Computed values

crystal	system	theory	nonlocal vdW term of the adsorption energy [eV]
F2 adsorbed on Ge(100)-(2×1) with one OH and one H per dimer, all OH on the same side of the row	coverage 0.78 per nm², reacted: split into 2 × F (on Ge), 1 F-F bond opened	r²SCAN+rVV10	-0.14